Simulation summary

tetragonal CoAg₆Al₂ (I4/mmm, #139) / r2SCAN meta-GGA / D_calc 8.95 g/cc / formation energy ΔE_cp relative to the most competing phases 17 meV per atom / E_coh 3.37 eV/atom / N(E_F) 0.25 per eV per atom